Calculated properties

Ni5Al, (010) film, about 11 Å thick ({110} on the underlying cubic axes), with Co for the outermost Ni | HSE06 | magnetic moment per atom: 0.76 μ_B/atom
Hf4CoAg(110) in P4/mmm, tetragonal, film 8.9 angstroms in thickness | r²SCAN | magnetic moment per atom: 0.15 μ_B/atom
TiCl3 in C2/c, monoclinic, two-dimensional structure, 2L | HSE12s | magnetic moment per atom: 0.25 μ_B/atom
Hf2Ti2VSe10 in C2/m, sheet, 2 layers | r2SCAN+D3(BJ) | magnetic moment per atom: 0.09 μ_B/atom
ScCo2 in P63/mmc, (10-10) surface, 12.4 Å film | HSE06 | magnetic moment per atom: 0.90 μ_B/atom
TaCrP in P-62m | rSCAN | magnetic moment per atom: 0.00 μ_B/atom
MoIr3Co2 in P-1, triclinic | vdW-DF-cx | magnetic moment per atom: 0.29 μ_B/atom
ZrVSnSe6 in Cm, monoclinic | rVV10 | magnetic moment per atom: 0.11 μ_B/atom
SmCoSb2(100) in P4/nmm, tetragonal, film 4.3 angstroms in thickness | vdW-DF2 | magnetic moment per atom: 1.32 μ_B/atom
Pd3NiZn2(010) in Cmmm, orthorhombic, film 6.3 angstroms in thickness | HISS | magnetic moment per atom: 0.16 μ_B/atom
Fe4Co3 in R-3m, rhombohedral | HSE06 | magnetic moment per atom: 2.50 μ_B/atom
RuRh4Ni in Pm | PBEsol | magnetic moment per atom: 0.11 μ_B/atom
Fe3Co3Pt in I4mm, tetragonal | PBEsol (remark: doubtful: the cells may differ in a second way, such as a distortion that only some of them made, so their differences needn't come from the stated change) | magnetic moment per atom: 1.93 μ_B/atom
WIr, thin (110)-oriented layer, ≈8-Å-thick layer, film plane {100} in the underlying cubic frame, outermost Ir exchanged for Co | PBEsol | magnetic moment per atom: 0.06 μ_B/atom
Cr2MnZnF8(100) in C2/m, monoclinic, film 10.2 angstroms in thickness | HISS (remark: not the ground state) | magnetic moment per atom: 1.08 μ_B/atom
Cs2SrMnBr6 in P-3m1, (10-10) surface, 13.3 Å film | HISS | magnetic moment per atom: 0.50 μ_B/atom
CaMnIrGe2 in I-4m2, tetragonal | PBEsol | magnetic moment per atom: 0.51 μ_B/atom
CoPd2Al3 in P4/mmm, tetragonal | HSE06 | magnetic moment per atom: 0.22 μ_B/atom
Co2Pt2Ni5 in C2/m, monoclinic | HSE06 (remark: doubtful: it relaxed to a cell whose proportions differ from the given one's by over 8%) | magnetic moment per atom: 1.09 μ_B/atom
Eu2BiSb2 in Immm, orthorhombic | r²SCAN | magnetic moment per atom: 2.72 μ_B/atom
Cd4MnS4Se(100) in I-4, tetragonal, film 4.6 angstroms in thickness | PBEsol | magnetic moment per atom: 0.50 μ_B/atom
Ti3Fe4Ga(110) in P4/mmm, tetragonal, film 10.3 angstroms in thickness | PBEsol | magnetic moment per atom: 0.24 μ_B/atom
HfZrMoO6 in Cm, monoclinic | MS0 | magnetic moment per atom: 0.22 μ_B/atom
Hf2MnRh in P4/mmm, (110) surface, 4.5 Å film | HSE06 | magnetic moment per atom: 0.62 μ_B/atom
Co6Ga5Ge in Cmmm, orthorhombic | r²SCAN | magnetic moment per atom: 0.27 μ_B/atom
CsMnInCl6 in P312, trigonal | PBEsol | magnetic moment per atom: 0.56 μ_B/atom
L12 FePd3(311), film 5.8 angstroms in thickness | AM05 | magnetic moment per atom: 1.06 μ_B/atom
Fe3AlGe, thin (10-11)-oriented layer, ~8 Å thick, indexed on the ordered crystal's axes | HSE06 | magnetic moment per atom: 1.51 μ_B/atom
Co3PdNi2 in P3m1, (11-20) surface, 6.3 Å film | r2SCAN+rVV10 | magnetic moment per atom: 1.28 μ_B/atom
Fe3Al2B2(100) in Cmmm, orthorhombic, film 4.3 angstroms in thickness | HSE06 | magnetic moment per atom: 1.08 μ_B/atom
V3Ru2Fe2, (0001) film, about 12 Å thick (on the ordered crystal's own axes), with Cu for the outermost Fe | GAM (remark: doubtful) | magnetic moment per atom: 0.09 μ_B/atom
PdNi4, thin (110)-oriented layer, ~8 Å thick ({210} of the parent cubic lattice) | HSE06 | magnetic moment per atom: 0.81 μ_B/atom